First-principles data

gaseous Ti(SiH3)Cl3, name: trichloro(silyl)titanium
functional: ωB97M-V//ωB97X-D3(BJ)
Ti 3d share of the orbital emptied by vertical ionization: 41 %
Si 3p share of the orbital emptied by vertical ionization: 39 %
H 1s share of the orbital emptied by vertical ionization: 8 %
Ti 4s share of the orbital emptied by vertical ionization: 5 %
share of the orbital emptied by vertical ionization that lies outside the free atoms' occupied shells: 5 %
root-mean-square radius of the orbital emptied by vertical ionization: 1.6 Å

gaseous TiCp(NH2)2, name: diamido(cyclopentadienyl)titanium
functional: ωB97M-V//ωB97X-D3(BJ)
Ti 3d share of the orbital emptied by vertical ionization: 86 %
Ti 4s share of the orbital emptied by vertical ionization: 6 %
root-mean-square radius of the orbital emptied by vertical ionization: 1.2 Å

gaseous Ti(NH2)(NMe2), name: amido(dimethylamido)titanium
functional: ωB97M-V//ωB97X-D3(BJ)
remark: a structure keeps a stray imaginary mode
Ti 3d share of the orbital emptied by vertical ionization: 49 %
Ti 4s share of the orbital emptied by vertical ionization: 44 %
root-mean-square radius of the orbital emptied by vertical ionization: 1.6 Å

gaseous TiCl2Br, name: bromodichlorotitanium
functional: ωB97M-V//ωB97X-D3(BJ)
Ti 3d share of the orbital emptied by vertical ionization: 80 %
Ti 4s share of the orbital emptied by vertical ionization: 10 %
share of the orbital emptied by vertical ionization that lies outside the free atoms' occupied shells: 6 %
root-mean-square radius of the orbital emptied by vertical ionization: 1.1 Å

gaseous TiCl3, name: titanium trichloride
functional: ωB97M-V//ωB97X-D3(BJ)
Ti 3d share of the orbital emptied by vertical ionization: 79 %
Ti 4s share of the orbital emptied by vertical ionization: 10 %
Cl 3p share of the orbital emptied by vertical ionization: 4 %
share of the orbital emptied by vertical ionization that lies outside the free atoms' occupied shells: 6 %
root-mean-square radius of the orbital emptied by vertical ionization: 1.1 Å